| compound | symmetry | case | functional | remark | result | measured |
|---|---|---|---|---|---|---|
| Li2CdSiSe4 | I-4 | - | DD-RSH-CAM | - | calculated smallest direct gap 4.136 eV | - |
| β-Sn | I41/amd | - | PET-MAD-S 1.6 (machine-learned potential) | without LO-TO splitting | highest zone-center phonon frequency 116 cm⁻¹ | highest zone-centre phonon 132.5 cm⁻¹ (β-Sn, Γ5 mode, neutron scattering) |
| WRuPtPd | Pmmm | - | RPA@r²SCAN | - | formation energy -0.05 eV per atom | - |
| PbGe2Te3 | Cm | biaxial ε_∥ = -2%, (001) plane | vdW-DF3-opt1 | - | calculated band gap 0.48 eV | - |
| Ga3Sc2La | P4/mmm | biaxial ε_∥ = +1.6%, (001) plane | HSE06 | without LO-TO splitting | highest zone-center phonon frequency 230 cm⁻¹ | - |
| GaTiSc2O | P4/mmm | - | r²SCAN+D3(BJ) | doubtful: it includes the strain energy of another functional's geometry | formation energy -1.57 eV per atom | - |
| AuSr6N | C2/m | - | HSE06 | - | lowest optical phonon at the zone centre (negative if imaginary) 48.59 cm⁻¹ | - |
| Ga2AlPSb2 | P3m1 | +0.75% uniaxial strain along [1-100] | PBEsol | - | volume 26.0 Å³ per atom | - |